Compound  Symmetry  Case  Method  Remark  Result  measured
CrPSe₄  C2/m, no. 12  -  r2SCAN+rVV10  -  calculated E_g 0.64 eV  -
TcOF₂  Cc, no. 9  -  r2SCAN  -  atomic volume 12.9 Å3/atom  -
TaOs₆Ir₃  P2₁/m, no. 11  ion: Ir, by: vacancy  the learned potential PET-MAD (on structures that it relaxed and DFT didn't)  -  Ir vacancy migration barrier from a machine-learned potential 2.97 eV  -
RbCoCrF6  F-43m  -  r2SCAN+U  -  theoretical density 4.06 g/cm³; decomposition energy (negative if stable) 39 meV/atom  -
La2Hf2Ta2N5  R-3m  -  r2SCAN  -  atomic volume 14.0 Å3/atom  -
MnPSe₄  I4̄, no. 82  -  r2SCAN  -  formation enthalpy -0.30 eV atom⁻¹  -
K₄Y₃U₂S₁₀  R3̄m, no. 166  -  r2SCAN  -  calculated E_g 0.00 eV  -
Ti₆BiSb  P4̄m2, no. 115  spin-paired calculation  PBE  -  theoretical density 7.03 g/cm³; cohesive energy 4.86 eV atom⁻¹; density of states at the Fermi level 1.91 per eV per atom  -
UTiO₄  P2/c, no. 13  -  r2SCAN  -  maximum on-site magnetic moment 1.60 Bohr magnetons  -
Ca₂Ni  R3̄m, no. 166  -  PBE  -  atomic volume 29.9 Å3/atom  -
Fe₂OCl₄  P1̄, no. 2  -  r2SCAN+U  -  maximum on-site magnetic moment 3.57 Bohr magnetons; magnetization 0.00 T; energetic preference for ferromagnetism over the lowest-lying alternative ordering -192 meV per magnetic atom  -
TlScTe₂  R3̄m, no. 166  -  HSE06  -  magnetic moment per atom 0.00 μ_B/atom  -
Li3SbS4  Pmn21  -  PBEsol  -  theoretical density 2.62 g/cm³  -
VZn  P4/mmm, no. 123  -  r2SCAN  -  magnetic moment per atom 0.00 μ_B/atom  -
AlB2-type ScZn₂  -  -  PBE  -  formation enthalpy -0.37 eV atom⁻¹  -
hexagonal iron(II) selenide  P6₃/mmc, no. 194  -  r2SCAN  -  theoretical density 6.33 g/cm³; decomposition energy (negative if stable) 152 meV/atom; cohesive energy 3.86 eV atom⁻¹; density of states at the Fermi level 0.64 per eV per atom  density 6.7 g/cm³ (hexagonal, 298 K); FeSe (P4/nmm): cohesive energy 707 kJ/mol (heats of formation)
Ca2CoZr2O7  C2/c  -  r2SCAN+U  -  theoretical density 4.16 g/cm³; decomposition energy (negative if stable) 116 meV/atom  -
monoclinic ZrO2  P21/c  -  r2SCAN  -  formation enthalpy -3.74 eV atom⁻¹  formation enthalpy -258.5 kcal/mol (monoclinic, 298 K)
Na₂WTcO₆  P2₁/m, no. 11  -  r2SCAN  -  formation enthalpy -2.12 eV atom⁻¹  -
NaAlF₄ (sodium tetrafluoroaluminate)  Cmcm, no. 63  -  r2SCAN0  -  formation enthalpy -3.72 eV atom⁻¹  -
Li₂TcI₆  P3̄1m, no. 162  -  r2SCAN+rVV10  -  formation enthalpy -0.74 eV atom⁻¹  -
Tl2PdI4Br2  P21/c  -  r2SCAN+rVV10  -  theoretical density 6.38 g/cm³; decomposition energy (negative if stable) 36 meV/atom; cohesive energy 2.47 eV atom⁻¹  -
Cs₂SiBr₆  Fm3̄m, no. 225  -  r2SCAN+rVV10  -  atomic volume 32.8 Å3/atom  -
KLiSi2O5  P21  -  r2SCAN  -  calculated E_g 5.39 eV  -
PH₂F₃  P1, no. 1  -  HSE06  -  calculated minimum direct band gap 8.05 eV  -
CuBrCl₅  P1̄, no. 2  -  r2SCAN+rVV10  the magnetic order is undecided  maximum on-site magnetic moment 0.56 Bohr magnetons; magnetization 0.06 T; energetic preference for ferromagnetism over the lowest-lying alternative ordering 0.0 meV per magnetic atom  -
YAP (yttrium orthoaluminate)  -  gap: HSE06  the Bethe-Salpeter equation (on r2SCAN's bands, from HSE06's gap)  -  energy of the lowest optically active exciton (with E_g from HSE06) 6.76 eV  -
KInBr2  Pnma  -  r2SCAN+rVV10  -  theoretical density 3.92 g/cm³; decomposition energy (negative if stable) 21 meV/atom; cohesive energy 2.97 eV atom⁻¹  -
LaEuMg  I4mm, no. 107  -  PBE  -  atomic volume 34.3 Å3/atom  -
alpha-rhombohedral boron  -  -  HSE06  -  calculated E_g 2.10 eV  B (β, R-3m): band gap 1.5 eV (300 K)
KLu(CO₃)₂  C2/c, no. 15  -  PBE0  -  formation enthalpy -2.22 eV atom⁻¹  -
Co₂Si (dicobalt silicide)  Fm3̄m, no. 225  -  PBE  -  formation enthalpy -0.20 eV atom⁻¹  Co2Si (Pnma): formation enthalpy -115 kJ/mol (298 K)